BaPdO<sub>3</sub> (P6<sub>3</sub>22, #182), cell parameters taken from CaPdO<sub>3</sub> by HSE06 hybrid DFT => theoretical minimum vertical band gap 3.619 eV
Hf<sub>2</sub>SnPtSe<sub>8</sub> (P3m1, #156) by HSEsol => theoretical minimum vertical band gap 1.635 eV
SnGeO<sub>2</sub> (P4/nmm, #129), under uniaxial strain of +2% in the [100] direction by rev-vdW-DF2 => theoretical minimum vertical band gap 1.941 eV
Ga4AlAs3Sb2 (R3m), +1.2% biaxial strain in the (10-10) plane by HSE06 hybrid DFT => theoretical minimum vertical band gap 0.224 eV, energy difference ΔE with respect to the unstrained lattice 3.359 meV/atom, mean in-plane stress σ<sub>∥</sub> (positive = tensile) 1.698 GPa
magnesium sulfide (P6<sub>3</sub>/mmc, #194), cell parameters taken from MgSe by DSH => theoretical minimum vertical band gap 4.034 eV
Cd<sub>5</sub>S<sub>3</sub>SeTe (Imm2, #44) by DD-RSH-CAM => theoretical minimum vertical band gap 1.724 eV
GaAlN2 (P-4m2), -0.8% biaxial strain in the (001) plane by HSE06 hybrid DFT => theoretical minimum vertical band gap 4.140 eV, energy difference ΔE with respect to the unstrained lattice 1.264 meV/atom, mean in-plane stress σ<sub>∥</sub> (positive = tensile) -2.350 GPa
Ra<sub>2</sub>YAsO<sub>6</sub> (Fm-3m, #225) by DFT-LDA => theoretical minimum vertical band gap 3.193 eV
RbKCd<sub>2</sub>As<sub>2</sub> (P4mm, #99) by optB88-vdW (remark: doubtful: the gap is so narrow that the bands may be crossed or inverted) => theoretical minimum vertical band gap 0.120 eV
Cs<sub>5</sub>AgI<sub>4</sub> (I4/mmm, #139) by PBEsol+D3(BJ) => theoretical minimum vertical band gap 1.633 eV
Fr<sub>2</sub>KLaI<sub>6</sub> (Fm-3m, #225) by SCAN+rVV10 => theoretical minimum vertical band gap 3.883 eV
potassium hexafluoroarsenate (R-3, #148) by DD-r2SCANH+SOC => theoretical minimum vertical band gap 12.63 eV